Simulation summary

## Na4SeS5 (space group Cm)
LDA results
remark: doubtful
hole mass (harmonic mean over directions): 1.173 m_e